Simulation summary

compound & symmetry & method & magnetization M [Bohr magnetons per atom] \\
\hline
PtCo₂FeB₂ & Fmm2 & PBEsol & 0.69 \\
PtCo₂Ti₃Ge₃ & R32 & HSEsol & 0.29 \\